DFT results

1. CuEuSi (space group No. 62): DFT (r2SCAN) K0 68 GPa
2. BeCaGe (space group No. 129): DFT (r2SCAN) K0 61 GPa
3. InAgLu (space group No. 189): DFT (r2SCAN) K0 83 GPa
4. GeTe (space group R-3m): r2SCAN+rVV10 K0 28 GPa [experimental value: GeTe (R3m): bulk modulus 49.9 GPa]
5. AlSbO3 (space group R-3): r2SCAN+rVV10 K0 49 GPa
6. ZrOsB (space group Pnma), no spin: DFT (r2SCAN) K0 222 GPa
7. Ra5SrO11 (space group No. 123): r2SCAN+rVV10 K0 78 GPa
8. Pb2Zr6Se (space group No. 189): DFT (r2SCAN) K0 114 GPa
9. Zr2GeH (space group I4/mcm): DFT (r2SCAN) K0 138 GPa
10. Au3Gd (space group No. 59): DFT (r2SCAN) K0 106 GPa
11. Al3TaB5 (space group No. 164): DFT (PBE) K0 149 GPa
12. Zr3YGdN5 (space group No. 8): DFT (r2SCAN) K0 219 GPa
13. V2NiS4 (space group No. 12): DFT (PBE) K0 101 GPa
14. Tc2UB6 (space group No. 166): DFT (r2SCAN) K0 273 GPa
15. NiRb2C2 (space group No. 164): r2SCAN+rVV10 K0 38 GPa
16. PbPdLa (space group No. 189): DFT (r2SCAN) K0 80 GPa
17. AlBe4C2N (space group No. 164): DFT (r2SCAN) K0 191 GPa
18. AuCdCsTe2 (space group No. 67): r2SCAN+rVV10 K0 20 GPa
19. Al2RuRe (space group No. 129): DFT (r2SCAN) K0 221 GPa
20. Cu2AlS2Cl (space group I-4m2): r2SCAN+rVV10 K0 79 GPa
21. RhIrBe2 (space group I4/mmm): DFT (r2SCAN) K0 247 GPa
22. GdCo2B2 (space group I4/mmm): DFT (PBE) K0 141 GPa
23. VCoB2 (space group Amm2): DFT (r2SCAN) K0 260 GPa
24. zircon-type CrTbO4: DFT (PBE) K0 125 GPa